Relaxed structures from a DFT study of SiH3CH3 adsorbed on Si-terminated NiSi2(111) precovered with 15.6 Si per nm²

They can include metastable forms and reference structures, such as a clean host or a free molecule. Learned potentials proposed many of the starting structures, and made any amorphous part.

A slab (CH6Ni36Si91), relaxed in rev-vdW-DF2 with the first 54 atoms held:
134
Lattice="11.5344 0 0 -5.7672 9.9891 0 0 0 32.5" pbc="T T F"
Si 0 2.22 6
Si 3.845 2.22 6
Si 7.69 2.22 6
Si -1.922 5.55 6
Si 1.922 5.55 6
Si 5.767 5.55 6
Si -3.845 8.879 6
Si 0 8.879 6
Si 3.845 8.879 6
Ni 1.922 1.11 6.785
Ni 5.767 1.11 6.785
Ni 9.612 1.11 6.785
Ni 0 4.44 6.785
Ni 3.845 4.44 6.785
Ni 7.69 4.44 6.785
Ni -1.922 7.769 6.785
Ni 1.922 7.769 6.785
Ni 5.767 7.769 6.785
Si 0 0 7.57
Si 3.845 0 7.57
Si 7.69 0 7.57
Si -1.922 3.33 7.57
Si 1.922 3.33 7.57
Si 5.767 3.33 7.57
Si -3.845 6.659 7.57
Si 0 6.659 7.57
Si 3.845 6.659 7.57
Si 1.922 1.11 9.139
Si 5.767 1.11 9.139
Si 9.612 1.11 9.139
Si 0 4.44 9.139
Si 3.845 4.44 9.139
Si 7.69 4.44 9.139
Si -1.922 7.769 9.139
Si 1.922 7.769 9.139
Si 5.767 7.769 9.139
Ni 0 0 9.924
Ni 3.845 0 9.924
Ni 7.69 0 9.924
Ni -1.922 3.33 9.924
Ni 1.922 3.33 9.924
Ni 5.767 3.33 9.924
Ni -3.845 6.659 9.924
Ni 0 6.659 9.924
Ni 3.845 6.659 9.924
Si 0 2.22 10.709
Si 3.845 2.22 10.709
Si 7.69 2.22 10.709
Si -1.922 5.55 10.709
Si 1.922 5.55 10.709
Si 5.767 5.55 10.709
Si -3.845 8.879 10.709
Si 0 8.879 10.709
Si 3.845 8.879 10.709
Si -1.899 3.316 12.279
Si 1.945 3.317 12.278
Si 5.79 3.317 12.277
Si -3.822 6.646 12.277
Si 0.023 6.646 12.279
Si 3.868 6.646 12.275
Si -5.744 9.976 12.277
Si -1.9 9.976 12.277
Si 1.945 9.976 12.278
Ni 0.022 2.207 13.07
Ni 3.867 2.208 13.067
Ni 7.712 2.207 13.068
Ni -1.9 5.536 13.069
Ni 1.946 5.537 13.067
Ni 5.789 5.538 13.063
Ni -3.823 8.865 13.065
Ni 0.023 8.866 13.067
Ni 3.868 8.864 13.063
Si 1.946 1.095 13.861
Si 5.79 1.096 13.863
Si 9.634 1.093 13.859
Si 0.025 4.427 13.862
Si 3.869 4.427 13.863
Si 7.71 4.427 13.861
Si -1.9 7.757 13.862
Si 1.946 7.757 13.863
Si 5.79 7.755 13.864
Si 0.04 2.196 15.422
Si 3.884 2.197 15.418
Si 7.729 2.197 15.42
Si -1.883 5.527 15.422
Si 1.964 5.528 15.419
Si 5.806 5.528 15.414
Si -3.806 8.855 15.416
Si 0.039 8.856 15.419
Si 3.885 8.853 15.414
Ni 1.969 1.081 16.222
Ni 5.813 1.083 16.227
Ni 9.659 1.076 16.218
Ni 0.051 4.415 16.224
Ni 3.893 4.414 16.225
Ni 7.732 4.415 16.221
Ni -1.877 7.743 16.224
Ni 1.971 7.743 16.225
Ni 5.814 7.741 16.228
Si -1.88 3.303 16.948
Si 1.969 3.303 16.965
Si 5.809 3.304 16.971
Si -3.802 6.635 16.972
Si 0.043 6.638 16.967
Si 3.888 6.635 16.973
Si -5.724 9.962 16.967
Si -1.88 9.965 16.971
Si 1.964 9.964 16.97
Si 1.872 1.133 18.635
Si 5.717 1.138 18.639
Si 9.56 1.121 18.629
Si -0.043 4.475 18.634
Si 3.798 4.472 18.638
Si 7.619 4.479 18.636
Si -1.979 7.8 18.639
Si 1.878 7.8 18.639
Si 5.715 7.794 18.64
Si 9.555 3.354 19.523
Si 3.798 0.027 19.597
Si 7.641 0.025 19.6
Si 11.49 0.022 19.59
Si 1.88 3.353 19.576
Si 5.715 3.354 19.6
Si -0.046 6.693 19.58
Si 3.798 6.685 19.602
Si 7.64 6.689 19.603
H 0.068 4.439 21.979
H 10.223 1.676 22.216
H -2.216 4.553 22.768
C -0.919 2.108 23.149
Si -0.864 3.983 23.059
H 0.087 1.696 23.315
H 9.969 1.776 23.974
H -0.38 4.554 24.352

A slab (CH6Ni36Si91), relaxed in rev-vdW-DF2 with the first 54 atoms held:
134
Lattice="11.5344 0 0 -5.7672 9.9891 0 0 0 32.5" pbc="T T F"
Si 0 2.22 6
Si 3.845 2.22 6
Si 7.69 2.22 6
Si -1.922 5.55 6
Si 1.922 5.55 6
Si 5.767 5.55 6
Si -3.845 8.879 6
Si 0 8.879 6
Si 3.845 8.879 6
Ni 1.922 1.11 6.785
Ni 5.767 1.11 6.785
Ni 9.612 1.11 6.785
Ni 0 4.44 6.785
Ni 3.845 4.44 6.785
Ni 7.69 4.44 6.785
Ni -1.922 7.769 6.785
Ni 1.922 7.769 6.785
Ni 5.767 7.769 6.785
Si 0 0 7.57
Si 3.845 0 7.57
Si 7.69 0 7.57
Si -1.922 3.33 7.57
Si 1.922 3.33 7.57
Si 5.767 3.33 7.57
Si -3.845 6.659 7.57
Si 0 6.659 7.57
Si 3.845 6.659 7.57
Si 1.922 1.11 9.139
Si 5.767 1.11 9.139
Si 9.612 1.11 9.139
Si 0 4.44 9.139
Si 3.845 4.44 9.139
Si 7.69 4.44 9.139
Si -1.922 7.769 9.139
Si 1.922 7.769 9.139
Si 5.767 7.769 9.139
Ni 0 0 9.924
Ni 3.845 0 9.924
Ni 7.69 0 9.924
Ni -1.922 3.33 9.924
Ni 1.922 3.33 9.924
Ni 5.767 3.33 9.924
Ni -3.845 6.659 9.924
Ni 0 6.659 9.924
Ni 3.845 6.659 9.924
Si 0 2.22 10.709
Si 3.845 2.22 10.709
Si 7.69 2.22 10.709
Si -1.922 5.55 10.709
Si 1.922 5.55 10.709
Si 5.767 5.55 10.709
Si -3.845 8.879 10.709
Si 0 8.879 10.709
Si 3.845 8.879 10.709
Si -1.899 3.317 12.279
Si 1.945 3.317 12.276
Si 5.79 3.317 12.279
Si -3.822 6.646 12.278
Si 0.023 6.646 12.276
Si 3.868 6.646 12.276
Si -5.745 9.976 12.278
Si -1.9 9.976 12.278
Si 1.945 9.976 12.279
Ni 0.023 2.208 13.067
Ni 3.867 2.208 13.066
Ni 7.713 2.207 13.071
Ni -1.899 5.537 13.067
Ni 1.946 5.537 13.061
Ni 5.789 5.537 13.066
Ni -3.823 8.866 13.067
Ni 0.023 8.865 13.066
Ni 3.867 8.865 13.067
Si 1.945 1.097 13.863
Si 5.789 1.096 13.86
Si 9.637 1.096 13.861
Si 0.025 4.428 13.861
Si 3.867 4.428 13.862
Si 7.713 4.428 13.862
Si -1.9 7.756 13.864
Si 1.946 7.754 13.861
Si 5.79 7.756 13.864
Si 0.04 2.199 15.419
Si 3.883 2.199 15.418
Si 7.73 2.197 15.424
Si -1.882 5.527 15.419
Si 1.964 5.527 15.411
Si 5.806 5.528 15.418
Si -3.806 8.857 15.419
Si 0.039 8.855 15.418
Si 3.885 8.855 15.418
Ni 1.968 1.084 16.226
Ni 5.811 1.081 16.219
Ni 9.661 1.081 16.223
Ni 0.052 4.416 16.221
Ni 3.89 4.415 16.224
Ni 7.736 4.415 16.224
Ni -1.876 7.742 16.227
Ni 1.97 7.739 16.222
Ni 5.813 7.743 16.227
Si -1.876 3.307 16.959
Si 1.966 3.305 16.971
Si 5.809 3.305 16.961
Si -3.802 6.636 16.973
Si 0.043 6.636 16.97
Si 3.888 6.635 16.972
Si -5.724 9.964 16.973
Si -1.881 9.964 16.969
Si 1.965 9.962 16.959
Si 1.872 1.144 18.639
Si 5.713 1.139 18.632
Si 9.57 1.137 18.636
Si -0.035 4.478 18.634
Si 3.786 4.477 18.637
Si 7.64 4.479 18.638
Si -1.969 7.797 18.64
Si 1.874 7.787 18.634
Si 5.716 7.8 18.641
Si 3.796 0.027 19.59
Si 7.646 0.021 19.56
Si 11.492 0.028 19.599
Si 1.878 3.359 19.602
Si 5.716 3.363 19.564
Si 9.576 3.363 19.555
Si -0.044 6.689 19.602
Si 3.8 6.689 19.603
Si 7.644 6.693 19.598
H 5.765 1.146 22.059
H 8.805 1.486 22.365
H 7.61 3.587 22.372
C 6.116 1.344 23.083
Si 7.748 2.273 23.075
H 6.22 0.376 23.596
H 5.338 1.924 23.599
H 8.214 2.533 24.47

A slab (CH6Ni36Si91), relaxed in rev-vdW-DF2 with the first 54 atoms held:
134
Lattice="11.5344 0 0 -5.7672 9.9891 0 0 0 32.5" pbc="T T F"
Si 0 2.22 6
Si 3.845 2.22 6
Si 7.69 2.22 6
Si -1.922 5.55 6
Si 1.922 5.55 6
Si 5.767 5.55 6
Si -3.845 8.879 6
Si 0 8.879 6
Si 3.845 8.879 6
Ni 1.922 1.11 6.785
Ni 5.767 1.11 6.785
Ni 9.612 1.11 6.785
Ni 0 4.44 6.785
Ni 3.845 4.44 6.785
Ni 7.69 4.44 6.785
Ni -1.922 7.769 6.785
Ni 1.922 7.769 6.785
Ni 5.767 7.769 6.785
Si 0 0 7.57
Si 3.845 0 7.57
Si 7.69 0 7.57
Si -1.922 3.33 7.57
Si 1.922 3.33 7.57
Si 5.767 3.33 7.57
Si -3.845 6.659 7.57
Si 0 6.659 7.57
Si 3.845 6.659 7.57
Si 1.922 1.11 9.139
Si 5.767 1.11 9.139
Si 9.612 1.11 9.139
Si 0 4.44 9.139
Si 3.845 4.44 9.139
Si 7.69 4.44 9.139
Si -1.922 7.769 9.139
Si 1.922 7.769 9.139
Si 5.767 7.769 9.139
Ni 0 0 9.924
Ni 3.845 0 9.924
Ni 7.69 0 9.924
Ni -1.922 3.33 9.924
Ni 1.922 3.33 9.924
Ni 5.767 3.33 9.924
Ni -3.845 6.659 9.924
Ni 0 6.659 9.924
Ni 3.845 6.659 9.924
Si 0 2.22 10.709
Si 3.845 2.22 10.709
Si 7.69 2.22 10.709
Si -1.922 5.55 10.709
Si 1.922 5.55 10.709
Si 5.767 5.55 10.709
Si -3.845 8.879 10.709
Si 0 8.879 10.709
Si 3.845 8.879 10.709
Si -1.899 3.316 12.276
Si 1.946 3.316 12.279
Si 5.79 3.316 12.279
Si -3.822 6.646 12.276
Si 0.023 6.646 12.276
Si 3.868 6.646 12.278
Si -5.744 9.976 12.278
Si -1.9 9.975 12.279
Si 1.945 9.976 12.278
Ni 0.022 2.207 13.066
Ni 3.867 2.206 13.071
Ni 7.713 2.208 13.067
Ni -1.9 5.535 13.061
Ni 1.944 5.536 13.066
Ni 5.791 5.537 13.066
Ni -3.822 8.865 13.067
Ni 0.022 8.865 13.068
Ni 3.867 8.866 13.067
Si 1.943 1.096 13.862
Si 5.792 1.096 13.862
Si 9.635 1.096 13.864
Si 0.021 4.427 13.862
Si 3.868 4.428 13.86
Si 7.714 4.427 13.862
Si -1.9 7.753 13.861
Si 1.945 7.756 13.863
Si 5.79 7.756 13.864
Si 0.038 2.197 15.418
Si 3.884 2.196 15.424
Si 7.73 2.197 15.418
Si -1.883 5.525 15.411
Si 1.96 5.527 15.418
Si 5.808 5.527 15.418
Si -3.805 8.855 15.419
Si 0.038 8.855 15.419
Si 3.883 8.857 15.419
Ni 1.967 1.081 16.224
Ni 5.816 1.082 16.223
Ni 9.658 1.083 16.227
Ni 0.044 4.413 16.223
Ni 3.892 4.415 16.22
Ni 7.739 4.413 16.223
Ni -1.876 7.736 16.221
Ni 1.967 7.743 16.227
Ni 5.814 7.742 16.227
Si -1.88 3.304 16.972
Si 1.965 3.306 16.961
Si 5.811 3.306 16.961
Si -3.803 6.634 16.97
Si 0.043 6.634 16.971
Si 3.887 6.636 16.969
Si -5.726 9.964 16.972
Si -1.879 9.96 16.959
Si 1.966 9.964 16.972
Si 1.863 1.134 18.638
Si 5.723 1.135 18.636
Si 9.561 1.139 18.641
Si -0.062 4.473 18.636
Si 3.794 4.473 18.632
Si 7.649 4.472 18.635
Si -1.973 7.781 18.633
Si 1.868 7.796 18.639
Si 5.72 7.796 18.64
Si 3.798 0.015 19.554
Si 7.645 0.023 19.597
Si 11.483 0.023 19.598
Si 1.868 3.358 19.563
Si 5.727 3.358 19.565
Si 9.564 3.354 19.603
Si -0.047 6.684 19.602
Si 3.798 6.688 19.591
Si 7.643 6.683 19.602
H 3.78 4.409 22.078
H 2.607 1.578 22.356
H 5.023 1.617 22.382
Si 3.799 2.122 23.079
C 3.768 3.999 23.1
H 2.862 4.37 23.6
H 4.643 4.398 23.633
H 3.792 1.579 24.47

A slab (CH6Ni36Si91), relaxed in rev-vdW-DF2 with the first 54 atoms held:
134
Lattice="11.5344 0 0 -5.7672 9.9891 0 0 0 32.5" pbc="T T F"
Si 0 2.22 6
Si 3.845 2.22 6
Si 7.69 2.22 6
Si -1.922 5.55 6
Si 1.922 5.55 6
Si 5.767 5.55 6
Si -3.845 8.879 6
Si 0 8.879 6
Si 3.845 8.879 6
Ni 1.922 1.11 6.785
Ni 5.767 1.11 6.785
Ni 9.612 1.11 6.785
Ni 0 4.44 6.785
Ni 3.845 4.44 6.785
Ni 7.69 4.44 6.785
Ni -1.922 7.769 6.785
Ni 1.922 7.769 6.785
Ni 5.767 7.769 6.785
Si 0 0 7.57
Si 3.845 0 7.57
Si 7.69 0 7.57
Si -1.922 3.33 7.57
Si 1.922 3.33 7.57
Si 5.767 3.33 7.57
Si -3.845 6.659 7.57
Si 0 6.659 7.57
Si 3.845 6.659 7.57
Si 1.922 1.11 9.139
Si 5.767 1.11 9.139
Si 9.612 1.11 9.139
Si 0 4.44 9.139
Si 3.845 4.44 9.139
Si 7.69 4.44 9.139
Si -1.922 7.769 9.139
Si 1.922 7.769 9.139
Si 5.767 7.769 9.139
Ni 0 0 9.924
Ni 3.845 0 9.924
Ni 7.69 0 9.924
Ni -1.922 3.33 9.924
Ni 1.922 3.33 9.924
Ni 5.767 3.33 9.924
Ni -3.845 6.659 9.924
Ni 0 6.659 9.924
Ni 3.845 6.659 9.924
Si 0 2.22 10.709
Si 3.845 2.22 10.709
Si 7.69 2.22 10.709
Si -1.922 5.55 10.709
Si 1.922 5.55 10.709
Si 5.767 5.55 10.709
Si -3.845 8.879 10.709
Si 0 8.879 10.709
Si 3.845 8.879 10.709
Si -1.899 3.316 12.277
Si 1.945 3.317 12.277
Si 5.79 3.316 12.278
Si -3.821 6.646 12.279
Si 0.023 6.646 12.279
Si 3.868 6.646 12.277
Si -5.744 9.975 12.277
Si -1.899 9.976 12.279
Si 1.946 9.975 12.275
Ni 0.022 2.206 13.065
Ni 3.868 2.207 13.067
Ni 7.713 2.204 13.063
Ni -1.9 5.537 13.07
Ni 1.945 5.537 13.067
Ni 5.79 5.537 13.068
Ni -3.822 8.866 13.069
Ni 0.024 8.867 13.067
Ni 3.867 8.867 13.063
Si 1.945 1.098 13.862
Si 5.791 1.097 13.863
Si 9.635 1.096 13.864
Si 0.024 4.425 13.861
Si 3.867 4.426 13.863
Si 7.712 4.423 13.859
Si -1.898 7.757 13.862
Si 1.947 7.757 13.863
Si 5.788 7.757 13.861
Si 0.039 2.196 15.416
Si 3.884 2.197 15.419
Si 7.731 2.193 15.414
Si -1.882 5.526 15.421
Si 1.962 5.527 15.418
Si 5.807 5.527 15.419
Si -3.805 8.857 15.422
Si 0.042 8.858 15.419
Si 3.884 8.857 15.414
Ni 1.968 1.084 16.224
Ni 5.816 1.084 16.225
Ni 9.659 1.081 16.228
Ni 0.047 4.411 16.222
Ni 3.891 4.413 16.227
Ni 7.737 4.406 16.218
Ni -1.871 7.744 16.224
Ni 1.972 7.743 16.225
Ni 5.81 7.745 16.221
Si -3.802 6.632 16.949
Si -1.879 3.303 16.968
Si 1.965 3.305 16.971
Si 5.809 3.305 16.97
Si 0.047 6.633 16.965
Si 3.887 6.634 16.971
Si -5.724 9.965 16.972
Si -1.879 9.967 16.967
Si 1.966 9.964 16.973
Si 1.865 1.142 18.638
Si 5.723 1.142 18.639
Si 9.56 1.136 18.64
Si -0.05 4.463 18.635
Si 3.794 4.469 18.639
Si 7.638 4.452 18.629
Si -1.966 7.805 18.634
Si 1.875 7.803 18.638
Si 5.697 7.81 18.636
Si 7.633 6.684 19.526
Si 3.798 0.035 19.578
Si 7.643 0.027 19.601
Si 11.485 0.031 19.603
Si 1.875 3.357 19.597
Si 5.719 3.356 19.6
Si 9.567 3.353 19.591
Si -0.043 6.683 19.575
Si 3.793 6.685 19.599
H -1.838 7.788 21.971
H 8.347 5.019 22.229
H -4.121 7.893 22.764
Si -2.765 7.335 23.057
C -2.806 5.461 23.162
H -1.798 5.058 23.338
H 8.079 5.13 23.985
H -2.281 7.92 24.344

A slab (CH6Ni36Si91), relaxed in rev-vdW-DF2 with the first 54 atoms held:
134
Lattice="11.5344 0 0 -5.7672 9.9891 0 0 0 32.5" pbc="T T F"
Si 0 2.22 6
Si 3.845 2.22 6
Si 7.69 2.22 6
Si -1.922 5.55 6
Si 1.922 5.55 6
Si 5.767 5.55 6
Si -3.845 8.879 6
Si 0 8.879 6
Si 3.845 8.879 6
Ni 1.922 1.11 6.785
Ni 5.767 1.11 6.785
Ni 9.612 1.11 6.785
Ni 0 4.44 6.785
Ni 3.845 4.44 6.785
Ni 7.69 4.44 6.785
Ni -1.922 7.769 6.785
Ni 1.922 7.769 6.785
Ni 5.767 7.769 6.785
Si 0 0 7.57
Si 3.845 0 7.57
Si 7.69 0 7.57
Si -1.922 3.33 7.57
Si 1.922 3.33 7.57
Si 5.767 3.33 7.57
Si -3.845 6.659 7.57
Si 0 6.659 7.57
Si 3.845 6.659 7.57
Si 1.922 1.11 9.139
Si 5.767 1.11 9.139
Si 9.612 1.11 9.139
Si 0 4.44 9.139
Si 3.845 4.44 9.139
Si 7.69 4.44 9.139
Si -1.922 7.769 9.139
Si 1.922 7.769 9.139
Si 5.767 7.769 9.139
Ni 0 0 9.924
Ni 3.845 0 9.924
Ni 7.69 0 9.924
Ni -1.922 3.33 9.924
Ni 1.922 3.33 9.924
Ni 5.767 3.33 9.924
Ni -3.845 6.659 9.924
Ni 0 6.659 9.924
Ni 3.845 6.659 9.924
Si 0 2.22 10.709
Si 3.845 2.22 10.709
Si 7.69 2.22 10.709
Si -1.922 5.55 10.709
Si 1.922 5.55 10.709
Si 5.767 5.55 10.709
Si -3.845 8.879 10.709
Si 0 8.879 10.709
Si 3.845 8.879 10.709
Si -1.899 3.316 12.276
Si 1.946 3.316 12.279
Si 5.79 3.316 12.277
Si -3.822 6.646 12.276
Si 0.023 6.646 12.277
Si 3.868 6.646 12.277
Si -5.744 9.976 12.279
Si -1.9 9.976 12.279
Si 1.945 9.976 12.277
Ni 0.023 2.207 13.068
Ni 3.867 2.207 13.07
Ni 7.713 2.208 13.064
Ni -1.901 5.535 13.063
Ni 1.945 5.536 13.067
Ni 5.791 5.537 13.064
Ni -3.822 8.866 13.068
Ni 0.022 8.866 13.068
Ni 3.868 8.866 13.067
Si 1.945 1.096 13.863
Si 5.792 1.097 13.861
Si 9.634 1.096 13.862
Si 0.022 4.428 13.861
Si 3.869 4.428 13.862
Si 7.712 4.427 13.863
Si -1.899 7.754 13.861
Si 1.945 7.756 13.863
Si 5.79 7.755 13.863
Si 0.04 2.197 15.421
Si 3.885 2.197 15.422
Si 7.731 2.199 15.415
Si -1.885 5.525 15.414
Si 1.962 5.527 15.419
Si 5.807 5.527 15.415
Si -3.805 8.854 15.421
Si 0.039 8.857 15.419
Si 3.884 8.856 15.418
Ni 1.969 1.08 16.226
Ni 5.817 1.085 16.221
Ni 9.658 1.083 16.224
Ni 0.045 4.414 16.221
Ni 3.894 4.414 16.223
Ni 7.735 4.413 16.227
Ni -1.876 7.737 16.222
Ni 1.968 7.743 16.227
Ni 5.813 7.741 16.224
Si -1.881 3.305 16.966
Si 1.966 3.306 16.959
Si 5.811 3.306 16.971
Si -3.803 6.634 16.972
Si 0.043 6.634 16.97
Si 3.886 6.636 16.971
Si -5.726 9.963 16.967
Si -1.875 9.961 16.96
Si 1.965 9.965 16.97
Si 1.869 1.138 18.637
Si 5.727 1.147 18.635
Si 9.557 1.141 18.637
Si -0.059 4.478 18.633
Si 3.808 4.477 18.636
Si 7.633 4.474 18.64
Si -1.973 7.788 18.635
Si 1.872 7.8 18.639
Si 5.719 7.794 18.638
Si 3.806 0.024 19.557
Si 7.644 0.028 19.598
Si 11.483 0.024 19.58
Si 1.879 3.368 19.554
Si 5.722 3.358 19.604
Si 9.559 3.361 19.582
Si -0.046 6.689 19.6
Si 3.799 6.69 19.597
Si 7.643 6.688 19.602
H 2.113 0.92 21.922
H -0.129 3.04 22.195
H -0.65 1.563 23.038
Si 1.83 1.791 23.108
C 0.056 2.406 23.076
H 2.798 2.929 23.081
H -0.168 3 23.974
H 2.082 0.981 24.337
